Calculated properties

crystal, space group, case, method, theoretical E_gap [eV]
HfZrVN2, "R3m, No. 160", at the lattice parameters of HfZrNbN2, LDA, 0.00
Zn4SeS2Te, "Cm, No. 8", "uniaxial [100] strain of +3.6%, laterally clamped", HSE06, 1.48
PtSi4C4Sn, "P3m1, No. 156", (11-20) plane strained biaxially by +1.5%, HSE06, 0.00
TiGe, P-6m2, on the lattice of SnGe, LDA, 0.00